1. gaseous Co(CO)2(NO)(PH3), name: dicarbonyl(nitrosyl)(phosphine)cobalt: ωB97X-D3(BJ) Hirshfeld charge on the Co atom -0.04 e, Hirshfeld charge on each carbonyl ligand -0.02 e, Hirshfeld charge on the nitrosyl ligand -0.14 e, Hirshfeld charge on the phosphine ligand 0.21 e